DFT results

When CuSbP2Se6 (monolayer, CuInP2S6-type) (uniform polarization reversal at fixed lattice, starting with the dipole pointing up, s is the path length over all atoms) is calculated with r2SCAN+rVV10 (remark: not checked against measurements), the z of the mobile cation relative to the layer's middle at s = 0.28 Å is 1.04 angstrom, the z of the mobile cation relative to the layer's middle at s = 0.63 Å is 0.81 angstrom, the z of the mobile cation relative to the layer's middle at s = 1.06 Å is 0.52 angstrom, the z of the mobile cation relative to the layer's middle at s = 1.36 Å is 0.39 angstrom, the z of the mobile cation relative to the layer's middle at s = 1.83 Å is 0.16 angstrom and the z of the mobile cation relative to the layer's middle at s = 2.21 Å is 0.00 angstrom.